RuCp2 adsorbed on hydroxylated α-Al2O3(1-102), with 4.1 terminal OH and 4.1 bridging OH per nm², coverage 0.82 per nm², intact; RPBE-D3//r2SCAN+rVV10 (remark: not checked against measurements); energy of adsorption, negative when adsorption is favorable -0.85 eV
Al2O3-covered 4H-SiC(0001), O vacancy (charge +2; 1.8 Å into the amorphous Al2O3 from the interface at the C face (000-1) of 4H-SiC; nearest its centre are O at 2.1 Å, Al at 2.1 Å and O at 2.5 Å) in a stack; PBEsol on HSE06 geometries (remark: atoms' shifts narrowly missed their lab check; one small model of the interface; includes a wider rearrangement of the stack; atoms move off their sites); defect-induced chemical shift of the aluminum 2p binding energy (initial state, one atom, higher-valued of 2 environments at 2.9 Å from the defect centre) 1.16 eV; change in initial-state O 1s binding energy caused by the defect at one atom 2.9 Å from its centre 0.87 eV; change in initial-state Al 2p binding energy caused by the defect at one atom 3.0 Å from its centre 0.73 eV; change in initial-state C 1s binding energy caused by the defect at one atom 3.0 Å from its centre 0.94 eV; change in initial-state O 1s binding energy caused by the defect at one atom 3.0 Å from its centre 0.97 eV; change in initial-state Al 2p binding energy caused by the defect at one atom 3.2 Å from its centre 1.01 eV
orthorhombic (Pca2_1) Hf0.5Zr0.5O2(001) ferroelectric capacitor with Ta-terminated TaN(111) electrodes at zero bias, 8 cation planes thick, ordered alloy, rock-salt TaN strained to fit the film, abrupt single-domain model, polarization counted from cubic fluorite, with 1/2 N added for each outermost cation at its top interface; TASK on r2SCAN+rVV10 geometries (remark: not checked against measurements; an electrode reconstructed); Δ[(φn,top + φn,bottom)/2] between polarization states (up − down) -0.43 eV
amorphous InGaZnO_x (In/Ga/Zn molar ratio 3/2/1), O atom (bonded to 3 In; 3.09 Å from the defect) at an O vacancy holding two H (charge +2; as one H on metal and a hydroxyl; the missing O was bonded to 3 In and 1 Ga; nearest metals In at 2.1 Å, In at 2.2 Å, Ga at 2.4 Å, In at 2.4 Å and Ga at 3.7 Å); DFT-r2SCAN (remark: such values missed their lab check; a learned potential made the glass); nuclear quadrupole coupling constant C_Q of ¹⁷O 5.33 MHz; quadrupolar asymmetry parameter ηQ 0.29
α-cristobalite SiO2(101) with 4.9 single silanols per nm², band of the O-H stretch of hydrogen-bonded OH bonded to Si (the lower in wavenumber of 2 such; one mode per cell) at the reacting site after the step Ge-O-H* + Hf(NMe2)4 → Ge-O-Hf(NMe2)3* + HNMe2 (earlier: GeCl4 binds at O-H and loses Cl as HCl, then H2O replaces the grafted group's Cl with OH, releasing HCl (three times)), 1.6 nm² cell; DFT-PBEsol (remark: such values missed their lab check in r2SCAN+rVV10; the product may have lower forms); harmonic frequency 2840 cm^-1
V2AlC (P63/mmc), O migration by the interstitial mechanism; PBEsol on rescaled r2SCAN geometries (remark: not checked against measurements); Em in the (001) plane (w/o ZPE) 1.97 eV; energy barrier to diffusion parallel to the (001) plane with zero-point vibrational energy from r2SCAN 1.94 eV
monoclinic ZrO2 (P21/c), Nb on Zr's site next to interstitial F, charge 0, atom: F with 4 Zr at 2.15 to 2.74 Å and 7 O at 2.30 to 2.73 Å, part of the defect; DFT-r2SCAN; ground-state partial charge on fluorine from Bader analysis -0.80 e
fourth intermediate in the aqueous oxidation of the Ge-Si bond of Ge(OH)F2-SiH3 (a cluster model of SiGe) by H2O2, 3 further explicit waters, etchant at 1 mol/L, multistep oxidation; at this point: with the bond broken and nothing in its place; ωB97M-V/SMD//B3LYP-D4; net atomic charge of the germanium centre from intrinsic atomic orbitals 1.02 e; IAO atomic charge on the departing Si atom 1.03 e
cleavage of the Al–As bond by H3PO4 in water for the AlCl2(H2O)-AsH2 cluster model of AlAs, 3 further explicit waters, etchant at 1 mol/L, an alternative to the lowest path found, a path on which the metal first binds the new group; PBE0-D3(BJ)/SMD//B3LYP-D4 (remark: this method missed its lab check; the metal has fewer neighbors than in many solids, so may react far more easily than its film; the metal may hold too few waters; ωB97M-V's barriers on metals are below measured ones); activation free energy at 25 °C (largest rise from the reactants or any earlier minimum) 54.8 kJ mol⁻¹
initially clean Si(100)-p(2×2) (asymmetric dimers) with 1.7 Br/nm² added, recoil ejection of Br from the surface, kick along the outward normal to the Br atom, which has 1 Br-Si bond to the surface and is outermost, 1.18 nm² cell at 0 K; r2SCAN+rVV10 on r2SCAN geometries (remark: the same calculation in r2SCAN missed its lab check on differences between elements' cohesive energies); unrelaxed binding energy of Br (cost of removal as a neutral atom, all atoms fixed) 3.76 eV
cubic boron arsenide, Cu-for-B substitution, net spin 1 μB at charge -1 and 0 μB at charge -2; DFT-r2SCAN (remark: such energies were too low in their lab check); vertical transition energy for radiative electron capture, initial charge state -1 0.49 eV; vertical absorption energy for exciting an electron from the defect at charge -2 to the conduction band 0.64 eV; vertical emission energy for radiative capture of a hole by the defect in charge state -2 0.74 eV; optical ionization energy (vertical) for hole detrapping from charge -1 0.89 eV
Si0.5Ge0.5(100)-(2×1):H (one H bonded to each dimer atom), those unreacted Ge-H bonds that were held in place (3 per cell) around the step Si-H* + HfCl4 → Si-HfCl3* + HCl, 1.2 nm² cell; finite-field PBEsol (remark: not checked against measurements; one random arrangement of the alloy; the product may have lower forms; each bond is taken as a local mode); total IR intensity of their stretching modes after the reaction step (electric field normal to the surface) 40 km/mol
In-Ga-O in the amorphous phase (In:Ga at. ratio 1:2), O atom (bonded to 3 In and 1 Ga; 3.94 Å from the defect) at an O vacancy (charge +2; the missing O was bonded to 2 In and 1 Ga; nearest metals Ga at 2.1 Å, In at 2.2 Å, In at 2.4 Å, Ga at 2.9 Å and Ga at 3.4 Å); HSE06 on r2SCAN geometries (remark: such values missed their lab check; a learned potential made the glass; the sign means little, as η is near 1); nuclear quadrupole coupling constant C_Q of ¹⁷O 1.61 MHz
OH/NH-terminated β-Si3N4(0001) (6.0 and 6.0 nm⁻², respectively), reaction O-H* + WF6 → O-WF5* + HF (first ligand exchange), 1.50 nm² cell; r2SCAN+rVV10 (remark: one edge is a state of the slab's back); E_HOMO (slab, vs. vacuum, before reaction) -6.62 eV; slab ε_LUMO referenced to the vacuum level (before reaction) -1.99 eV; post-reaction HOMO level of the slab relative to E_vac (any gaseous by-product removed) -6.77 eV
monoclinic hafnium oxide (No. 14), Nb–N defect pair (Nb_{Hf}–N_{i}), charge +1, spin 1/2, about C1 symmetry, nucleus: O with 1 N at 1.33 Å, 1 Nb at 2.03 Å and 2 Hf at 2.52 to 2.75 Å, part of the defect, 1.33 Å from the atom with the most spin; DFT-HSE06 (remark: this charge is never the stable one); atomic p spin population ρp (PAW sphere) 0.292 electrons
amorphous InGaZnO_x (In/Ga/Zn molar ratio 10/1/1), O atom (bonded to 3 In and 1 Ga; 2.72 Å from the defect) at an O vacancy holding two H (charge 0; as two H on metals; the missing O was bonded to 2 Ga and 1 Zn; nearest metals Ga at 1.6 Å, Ga at 2.1 Å, Zn at 2.1 Å, Ga at 3.2 Å and In at 3.5 Å); HSE06 on r2SCAN geometries (remark: such values missed their lab check; a learned potential made the glass; includes a lasting rearrangement of the glass); nuclear quadrupole coupling constant C_Q of ¹⁷O -1.84 MHz
H2 on Al/Sc-terminated Al3Sc(111) in the presence of preadsorbed iodine (6.0 × 10¹⁴ atoms/cm²), 1.16 nm² cell; RPBE//rev-vdW-DF2 (remark: a rough estimate, and no saddle); energy barrier for the molecule to penetrate the adlayer, relative to the gas phase 0.55 eV
Ga-Zn-O in the amorphous phase (Ga:Zn at. ratio 2:1), O atom (bonded to 3 Ga and 1 Zn; to 2 Ga and 1 Zn without the defect; 3.73 Å from the defect) at interstitial H (charge -1; as a hydroxyl; nearest metals Ga at 2.4 Å, Zn at 2.5 Å, Zn at 2.6 Å, Zn at 2.6 Å and Ga at 2.7 Å); DFT-r2SCAN (remark: such values missed their lab check; a learned potential made the glass; metals trap two of the electrons; includes a lasting rearrangement of the glass); nuclear quadrupole coupling constant C_Q of ¹⁷O 3.26 MHz; quadrupolar asymmetry parameter ηQ 0.24
a-CaMgSi2O6, one H2O molecule, at one cell's bottleneck, centred 1.93 Å from the nearest atom of the undisturbed glass, closest contact H to O 1.53 Å; transition-state theory on r2SCAN+rVV10 (remark: not checked against measurements; a learned potential made the glass; bonds of the glass change; for the intact gas, which may also react with the glass; a lower path may be missing; uncertain by an order of magnitude or more; a real film may be far more permeable); decadic logarithm of the gas permeability coefficient in mol·m⁻¹·s⁻¹·Pa⁻¹ for that cell at infinite dilution and 200 °C -19.0; decadic logarithm of the gas permeability coefficient in mol·m⁻¹·s⁻¹·Pa⁻¹ for that cell at infinite dilution and 400 °C -18.1; decadic logarithm of the gas permeability coefficient in mol·m⁻¹·s⁻¹·Pa⁻¹ for that cell at infinite dilution and 900 °C -17.1
amorphous Zr2Al2O7, reaction Zr-O + H2 → Zr-H + H-O of one molecule with one Zr-O bond, at one 2.17 Å bond picked as typical, with the attacked Zr bonded to 7 O, and the leaving O to 1 Al and 2 Zr at angles of 97° and 107° to the bond; r2SCAN+rVV10 (remark: a learned potential made the glass; other bonds change too; rough, as the saddle's unstable mode wasn't resolved; the attacked bond doesn't fully break); transition-state ΔZPE with respect to the free molecule and the bare glass 0.18 eV
clean platinum (111) surface, ordered monolayer of the alcohol C4H10O (R-OH → RO* + ½ H2, R = butyl), 5 molecules per nm², 1 per cell; rev-vdW-DF2; number of gauche torsions along the tails, Ng 0 per cell; avg. no. of bonds to substrate 1 per molecule; adsorbate oxygen to surface platinum bond length 2.03 Å
Ge(100)-(2×1), with one OH and one H on each dimer, and every OH on the same side of the row, reaction O-H* + Sn(NMe2)4 → O-Sn(NMe2)3* + HNMe2 (first ligand exchange), 1.28 nm² cell; rev-vdW-DF2//r2SCAN+rVV10 (remark: not checked against measurements); ΔE_ads before reaction (negative if bound) -1.03 eV; reaction energy ΔE, separated reactants → separated products -1.00 eV; energy change from the separated reactants to the separated products, at the energetically preferred site found -1.11 eV; E(adsorbed products) − E(separated reactants), before desorption -1.33 eV; product desorption energy 0.33 eV
SnS-type monolayer Ge2STe with Ge and S in the upper half and Ge and Te in the lower half, relaxed from a polar start; r2SCAN+rVV10 (remark: not checked against measurements; the polarization's branch is taken from another method; another form is lower than the polar one); in-plane 2D polarization 463 pC/m; effective charge from the dipole moment per metal atom divided by its polar displacement 4.8 e
gas-phase ion-pair formation e⁻ + PdCl2(cod) → PdCl2⁻ + cod⁺ + e⁻, cod: 1,5-cyclooctadiene; PBE0-D3(BJ)//ωB97X-D3(BJ) (remark: not checked against measurements); thermochemical reaction threshold ΔE(0 K) 7.12 eV